Within HSE06, missing O atom with N added, near the boundary of amorphous Al2O3 on amorphous InGa3Zn2O8 (1.1 Å into the a-InGa3Zn2O8 from interface 1) (remark: one site in one model; the glass itself may hold the carrier; includes a wider rearrangement of the stack; this method missed its lab check) is found to have a thermodynamic charge-state transition energy (+2/-1) measured from the valence band top of amorphous InGa3Zn2O8 of 2.15 eV.